Ce4Pd8CuPtGa6 in #121 was studied in DFT-r2SCAN (remark: doubtful: it includes the strain energy of another functional's geometry), where its ΔE_mix vs. P-4m2 Ce2Pd4CuGa3 and P-4m2 Ce2Pd4PtGa3 equals -19.20 meV atom⁻¹.